Crystal & Method & Adatom–Mo bond length (shortest) at the most stable site [angstrom] & Vertical distance above the outermost atom of the clean surface, at the minimum-energy site [angstrom] & Bader charge q in the most favorable site [e] & Magnitude of the adatom's Hirshfeld magnetic moment (spin only) at the lowest-energy site [μ_B] \\
\hline
lone Pt ad-atom on Mo(110) & r²SCAN+rVV10 & 2.51 & 1.89 & -0.81 & 0.00 \\